| Compound | Space group | Case | Theory | Remark | Result |
|---|---|---|---|---|---|
| YNbO4 | C2/m | O vacancy, site 4i at 0.13 0 0.97 | r2SCAN with HSE06 band edges | further charges may be stable; By its imaginary polar vibration the perfect crystal would distort at 0 K, and these numbers are for the undistorted form | N_unpaired (q = +2) 0.00; N_unpaired (q = +1) 1; N_unpaired (q = 0) 2 |
| In₂TiO₅ | Pnma | N substitutional on O, site 4c at 0.44 0.25 0.68 | r2SCAN with HSE06 band edges | further charges may be stable | N_unpaired (q = +3) 0.00; N_unpaired (q = 0) 1; N_unpaired (q = -1) 0.00 |
| zinc-blende GaAs | F-43m | Ga vacancy | r2SCAN with HSE06 band edges | - | N_unpaired (q = -2) 1; N_unpaired (q = -3) 0.00 |
| SrWO₄ | P4/nbm | Sr interstitial | r2SCAN with HSE06 band edges | further charges may be stable | N_unpaired (q = +2) 0.00; N_unpaired (q = +1) 1 |
| ZnPtF₆ | R-3 | vacant Zn site | r2SCAN with HSE06 band edges | further charges may be stable | N_unpaired (q = 0) 2; N_unpaired (q = -1) 1; N_unpaired (q = -2) 0.00 |
| TmOI | P4/nmm | Se substitutional on I | r2SCAN+rVV10 with HSE06 band edges | - | N_unpaired (q = +1) 0.00; N_unpaired (q = 0) 1; N_unpaired (q = -1) 0.00 |
| B₂AsP | P-4m2 | interstitial H atom | r2SCAN with HSE06 band edges | - | N_unpaired (q = +1) 0.00; N_unpaired (q = 0) 1; N_unpaired (q = -1) 0.00 |
| defect chalcopyrite ZnGa₂S₄ | - | antisite S on the Zn sublattice | r2SCAN with HSE06 band edges | further charges may be stable | N_unpaired (q = +3) 1; N_unpaired (q = +1) 1; N_unpaired (q = 0) 0.00; N_unpaired (q = -1) 1; N_unpaired (q = -2) 0.00 |
| RbPaS₃ | Pm-3m | Pa interstitial | r2SCAN+rVV10 with HSE06 band edges | further charges may be stable | N_unpaired (q = +5) 0.00; N_unpaired (q = +4) 1; N_unpaired (q = +3) 2; N_unpaired (q = 0) 3 |
| Ca3(BO3)2 | R-3c | Ca vacancy | r2SCAN with HSE06 band edges | further charges may be stable | N_unpaired (q = +2) 0.00; N_unpaired (q = -1) 1; N_unpaired (q = -2) 0.00 |
| 3C-SiC | - | Ni substitutional on Si | r2SCAN with HSE06 band edges | - | N_unpaired (q = +2) 0.00; N_unpaired (q = +1) 1; N_unpaired (q = 0) 2; N_unpaired (q = -1) 3 |
| CsDyS4 | P4/nbm | N on S's site | r2SCAN+rVV10 with HSE06 band edges | further charges may be stable | N_unpaired (q = 0) 1; N_unpaired (q = -1) 0.00 |
| wurtz-kesterite Ag₂CdSnS₄ | - | Al substitutional on Sn | r2SCAN+rVV10 with HSE06 band edges | further charges may be stable | N_unpaired (q = 0) 1; N_unpaired (q = -1) 0.00 |
| Zn₂Sn₂AsP₃ | C2 | vacant P site, site 4c at 0.25 0.26 0.77 | r2SCAN with HSE06 band edges | further charges may be stable | N_unpaired (q = +1) 0.00; N_unpaired (q = 0) 1; N_unpaired (q = -1) 0.00 |
| BaBPO5 | P3221 | interstitial B | r2SCAN with HSE06 band edges | - | N_unpaired (q = +3) 0.00; N_unpaired (q = +1) 0.00; N_unpaired (q = 0) 1; N_unpaired (q = -2) 1; N_unpaired (q = -3) 0.00 |
| huanzalaite (MgWO₄) | - | vacant W site | r2SCAN with HSE06 band edges | further charges may be stable | N_unpaired (q = +1) 1; N_unpaired (q = -1) 1; N_unpaired (q = -2) 2; N_unpaired (q = -3) 1; N_unpaired (q = -6) 0.00 |
| NaErO2 | C2/c | Na vacancy, site 4e at 0 0.06 0.25 | r2SCAN with HSE06 band edges | further charges may be stable | N_unpaired (q = 0) 1; N_unpaired (q = -1) 0.00 |
| SnGeS₃ | P2₁/c | N substitutional on S, site 4e at 0.05 0.68 0.92 | r2SCAN+rVV10 with HSE06 band edges | further charges may be stable | N_unpaired (q = 0) 1; N_unpaired (q = -1) 0.00 |
| o-HfO₂ | Pca2₁ | interstitial Pd atom | r2SCAN with HSE06 band edges | further charges may be stable | N_unpaired (q = +4) 0.00; N_unpaired (q = +2) 0.00; N_unpaired (q = +1) 1; N_unpaired (q = 0) 0.00; N_unpaired (q = -2) 0.00; N_unpaired (q = -3) 1 |
| CaY₂ZrO₆ | R3 | antisite Y on the Zr sublattice | r2SCAN with HSE06 band edges | further charges may be stable | N_unpaired (q = 0) 1; N_unpaired (q = -1) 0.00 |
| xenotime YPO₄ | I4₁/amd | N substitutional on O | r2SCAN with HSE06 band edges | - | N_unpaired (q = +1) 2; N_unpaired (q = 0) 1; N_unpaired (q = -1) 0.00 |
| Sr2GaSiP | P21/m | C on P's site | r2SCAN+rVV10 with HSE06 band edges | - | N_unpaired (q = 0) 1; N_unpaired (q = -1) 0.00 |
| Lu₂ZrO₅ | Cmcm | vacant O site, site 8f at 0 0.05 0.62 | r2SCAN with HSE06 band edges | - | N_unpaired (q = +2) 0.00; N_unpaired (q = +1) 1; N_unpaired (q = 0) 0.00; N_unpaired (q = -1) 1 |
| Y₂Mo₄O₁₅ | P2₁/c | O interstitial | r2SCAN with HSE06 band edges | - | N_unpaired (q = +2) 2; N_unpaired (q = 0) 0.00; N_unpaired (q = -1) 1; N_unpaired (q = -2) 0.00 |
| ZnPdF₆ | R-3 | F interstitial | r2SCAN with HSE06 band edges | - | N_unpaired (q = 0) 1; N_unpaired (q = -1) 0.00 |
| BaZn₂(PO₄)₂ | P2₁/c | K substitutional on Ba | r2SCAN with HSE06 band edges | further charges may be stable | N_unpaired (q = 0) 1; N_unpaired (q = -1) 0.00 |
| CaSc₂O₄ | Fd-3m | antisite Sc on the Ca sublattice | r2SCAN with HSE06 band edges | further charges may be stable | N_unpaired (q = +1) 0.00; N_unpaired (q = 0) 1 |
| MgZnSeS | P3m1 | vacant Se site | r2SCAN with HSE06 band edges | further charges may be stable | N_unpaired (q = +2) 0.00; N_unpaired (q = +1) 1; N_unpaired (q = 0) 0.00 |
| Ca₂GeSiN₄ | I-4 | Al substitutional on Si | r2SCAN with HSE06 band edges | - | N_unpaired (q = +2) 1; N_unpaired (q = +1) 0.00; N_unpaired (q = 0) 1; N_unpaired (q = -1) 0.00 |
| t-ZrO₂ | - | vanadium substitutional on Zr | r2SCAN with HSE06 band edges | further charges may be stable | N_unpaired (q = +1) 0.00; N_unpaired (q = 0) 1; N_unpaired (q = -1) 2; N_unpaired (q = -2) 3 |
| 2H-WTe₂ | - | antisite Te on the W sublattice | r2SCAN+rVV10 with HSE06 band edges | - | N_unpaired (q = +2) 0.00; N_unpaired (q = -1) 1; N_unpaired (q = -2) 0.00 |
| Sr2Hf3O8 | C2/m | Hf vacancy, site 4h at 0 0.26 0.5 | r2SCAN with HSE06 band edges | further charges may be stable | N_unpaired (q = +3) 1; N_unpaired (q = +2) 0.00; N_unpaired (q = +1) 1; N_unpaired (q = 0) 2; N_unpaired (q = -1) 1; N_unpaired (q = -2) 0.00 |